Ni9GeSb2 (space group P4/mmm) / HSE06 hybrid DFT / lowest optical phonon at the zone centre (negative if imaginary) 84.04 cm⁻¹
rhombohedral NaBrF₆ (space group R3̄m, #166) / PET-MAD-S 1.6 (machine-learned potential) / lowest optical phonon at the zone centre (negative if imaginary) -123.7 cm⁻¹
orthorhombic Al₂PtPdSc₄ (space group Pmm2, #25) / PET-OMat-S (machine-learned potential) / lowest optical phonon at the zone centre (negative if imaginary) 32.30 cm⁻¹
hexagonal Hg₂U (space group P6/mmm, #191) / DFT-LDA / lowest optical phonon at the zone centre (negative if imaginary) 50.38 cm⁻¹
tetragonal Hf₃Ba₄Te₁₀ (space group I4/mmm, #139) / PET-MAD-S 1.6 (machine-learned potential) / lowest optical phonon at the zone centre (negative if imaginary) -28.70 cm⁻¹
orthorhombic Ce₄Pt₃GeIn₂ (space group Amm2, #38) / PET-OMat-S (machine-learned potential) / lowest optical phonon at the zone centre (negative if imaginary) 53.92 cm⁻¹
tetragonal Pt₂Nb₅ (space group I4/mmm, #139) / DFT (PBEsol) / lowest optical phonon at the zone centre (negative if imaginary) 61.63 cm⁻¹
tetragonal Al₄PtGe (space group P4/mmm, #123) / HSE06 hybrid DFT / lowest optical phonon at the zone centre (negative if imaginary) 106.9 cm⁻¹
hexagonal Ba₂KRbSb₂ (space group P6̄m2, #187) / SevenNet-l3i5 (machine-learned potential) / lowest optical phonon at the zone centre (negative if imaginary) 27.85 cm⁻¹
orthorhombic Ga₂Fe₃Mn₃ (space group Pmmm, #47) / MACE-MPA-0 (machine-learned potential) / lowest optical phonon at the zone centre (negative if imaginary) 108.2 cm⁻¹
tetragonal TaZr₄C₄ (space group I4/m, #87) / DFT (PBEsol) / lowest optical phonon at the zone centre (negative if imaginary) 140.5 cm⁻¹
monoclinic Nb₂Na₃S₁₁ (space group C2/c, #15) / PET-OMAD-S (machine-learned potential) / lowest optical phonon at the zone centre (negative if imaginary) -33.14 cm⁻¹
rhombohedral YSiO (space group R3̄m, #166) / SevenNet-0 (machine-learned potential) / lowest optical phonon at the zone centre (negative if imaginary) 101.9 cm⁻¹
HfPtGe (space group P63mc) / DFT (PBEsol) / lowest optical phonon at the zone centre (negative if imaginary) 73.03 cm⁻¹
tetragonal InHfMg₂ (space group P4/mmm, #123) / MACE-MPA-0 (machine-learned potential) / lowest optical phonon at the zone centre (negative if imaginary) 107.8 cm⁻¹
tetragonal CoTaHfSi₂ (space group I4̄m2, #119) / SevenNet-0 (machine-learned potential) / lowest optical phonon at the zone centre (negative if imaginary) 84.27 cm⁻¹
hexagonal Sn₂InCu₉ (space group P6̄m2, #187) / PET-OMat-S (machine-learned potential) / lowest optical phonon at the zone centre (negative if imaginary) 27.46 cm⁻¹
triclinic C₁₆H₁₀ZnN₄O₂ (space group P1̄, #2), P = 2 GPa / rVV10 / lowest optical phonon at the zone centre (negative if imaginary) -74.07 cm⁻¹
C8H7NO2 (space group P21) / r²SCAN+D3(BJ) / lowest optical phonon at the zone centre (negative if imaginary) 39.97 cm⁻¹
ZrRuCuAl (space group F-43m) / MACE-MPA-0 (machine-learned potential) / lowest optical phonon at the zone centre (negative if imaginary) 117.9 cm⁻¹
triclinic Ni₂Cu₄Au (space group P1̄, #2) / DFT (PBEsol) / lowest optical phonon at the zone centre (negative if imaginary) 118.6 cm⁻¹
rhombohedral ordered Hg₀.₅Mg₀.₅Te (space group R3m, #160) / PET-OMat-S (machine-learned potential) / lowest optical phonon at the zone centre (negative if imaginary) 27.45 cm⁻¹
TaFe6In (space group P4/mmm) / PET-OMat-S (machine-learned potential) / lowest optical phonon at the zone centre (negative if imaginary) 93.87 cm⁻¹
SrMoFeP2 (space group I-4m2) / DFT (PBEsol) / lowest optical phonon at the zone centre (negative if imaginary) 103.6 cm⁻¹